With rev-vdW-DF2, we obtain for Si(CH3)(N(CH3)2)/Mo(110) a nearest surface Mo distance from adsorbate Si of 2.55 Å, a nearest surface Mo distance from adsorbate N of 2.26 Å, a r(C–Si) within the adsorbate of 1.90 Å, a r(Si–N) within the adsorbate of 1.89 Å and a r(N–C) within the adsorbate of 1.48 Å.